Computed values

1. grain-boundary diffusion of Ag in the fcc Cu Σ5 (001) twist boundary: GGA-PBEsol (remark: the same calculation in r2SCAN missed its lab check) solute segregation energy from the preferred site in bulk copper (negative for binding) -0.51 eV